DFT results

[PBE+D3] luzonite-type In₀.₇₅Ga₀.₂₅As (space group P4̄3m, no. 215), -1.5% (001) biaxial strain: cell volume per atom = 27.1 Å³/atom
[DFT (PBEsol)] HfTa3O8 (space group P-4m2), on the lattice of HfZr3O8 (remark: doubtful): N(E) within ~0.4 eV of EF = 0.766 states/eV per atom
[PBE+D3(BJ)] BiSbSTe₂ (space group R3m, no. 160): lattice parameter a = 4.188 Å, lattice constant c = 29.09 Å, theoretical density = 6.968 g/cm3, mean NN distance = 2.961 Å
[GLLB-SC] Be₃Zn₃S₄Se₂ (space group Cm, no. 8): hole eff. mass (directional harmonic avg.) = 0.465 mₑ